Compound, Space group, Case, Functional, Remark, Result, experiment
LaAg3O4, Pm-3n, on the lattice of LaCu3O4, GGA-PBEsol, -, electronic density of states near the Fermi level (within about 0.4 eV) 0.296 states/eV per atom, -
HfMo3Se2Te6, P3m1, +2.4% uniaxial strain along [0001], rev-vdW-DF2, -, electronic density of states near the Fermi level (within about 0.4 eV) 0.291 states/eV per atom, -
monoclinic PdCo₂Fe₂Ni₂, Pm, Pm atomic arrangement with 42% mixed pairs, HSE, -, electronic density of states near the Fermi level (within about 0.4 eV) 0.348 states/eV per atom; DOS spin polarization near EF -39.40 %; largest local spin magnetic moment μ_spin 3.253 μB, -
orthorhombic WTa₁₁, Cmmm, (001) in-plane biaxial strain of +4.5%, GGA-PBEsol, -, electronic density of states near the Fermi level (within about 0.4 eV) 1.240 states/eV per atom; total energy per atom referenced to zero strain 49.36 meV atom⁻¹; direction-averaged in-plane stress σip (positive for tension) 8.450 GPa, -
orthorhombic CoNbGe, Pnma, using the MnCoGe cell parameters, N12, -, electronic density of states near the Fermi level (within about 0.4 eV) 0.674 states/eV per atom, -
rhombohedral Sn₃Bi₂P₆, R3m, -, MGGAC, -, electronic density of states near the Fermi level (within about 0.4 eV) 0.234 states/eV per atom, -
monoclinic Zn₅Au, P2₁/m, -, MS1, -, electronic density of states near the Fermi level (within about 0.4 eV) 0.254 states/eV per atom, -
monoclinic YBa₅N₆, C2/m, -, v2-sregTM, -, electronic density of states near the Fermi level (within about 0.4 eV) 1.183 states/eV per atom, -
tetragonal PtMnLaGe₂, I4̄m2, (001) in-plane biaxial strain of -2%, r²SCAN+SOC, -, electronic density of states near the Fermi level (within about 0.4 eV) 0.409 states/eV per atom; largest local spin magnetic moment μ_spin 3.813 μB; magnitude of the largest atomic orbital magnetic moment 0.024 μB, -
Sc4TiMnPt6, P-3m1, on the lattice of Sc4TiMnNi6, r²SCAN, -, electronic density of states near the Fermi level (within about 0.4 eV) 0.565 states/eV per atom; DOS spin polarization near EF -5.58 %; largest local spin magnetic moment μ_spin 3.301 μB, -
MnN, I4/mmm, -, PBEsol+SOC, -, electronic density of states near the Fermi level (within about 0.4 eV) 0.548 states/eV per atom; largest local spin magnetic moment μ_spin 2.897 μB; magnitude of the largest atomic orbital magnetic moment 0.004 μB, "MnN (θ, tetragonally distorted rocksalt, I4/mmm): ordered moment 3.3 μB (for Mn, 298 K, neutron powder diffraction)"
orthorhombic Co₁₂Ti₃Ta, Immm, -, GGA-PBEsol, -, electronic density of states near the Fermi level (within about 0.4 eV) 1.282 states/eV per atom; DOS spin polarization near EF -40.27 %; largest local spin magnetic moment μ_spin 1.212 μB, -
RuWMoO8, Cm, +0.75% biaxial strain in the (100) plane, LDA, -, electronic density of states near the Fermi level (within about 0.4 eV) 0.248 states/eV per atom, -
In4Ga2N5As, P3m1, -, r²SCAN, -, electronic density of states near the Fermi level (within about 0.4 eV) 0.154 states/eV per atom, -
rhombohedral Ga₈Y₃Ca, R3m, -, r²SCAN, -, electronic density of states near the Fermi level (within about 0.4 eV) 0.432 states/eV per atom, -
trigonal WTiS₂Se₂, P3̄m1, -, GFN1-xTB (tight binding), doubtful: it relaxed to a cell whose proportions differ from the given one's by over 8%, electronic density of states near the Fermi level (within about 0.4 eV) 0.636 states/eV per atom, -